{"formula": "stishovite (SiO2)", "sg": "P42/mnm", "xc": "GGA-PBE", "remark": "doubtful", "energy relative to the P1 phase [meV/atom]": 159.7}